First-principles data

DFT-r2SCAN gives Al₆Ge₅ (R3̄c, rhombohedral) a field gradient Vzz (Al) of -2.28 ×10²¹ V/m², a field gradient's asymmetry (Al) of 0.64, a quadrupole coupling size (Al) of 8.09 MHz and a highest NQR line (Al) of 2.27 MHz.
DFT-r2SCAN predicts that La7Pd3 (P63mc) has a field gradient Vzz (Pd) of 11.1 ×10²¹ V/m², a field gradient's asymmetry (Pd) of 0.78, a quadrupole coupling size (Pd) of 177 MHz and a highest NQR line (Pd) of 48.6 MHz.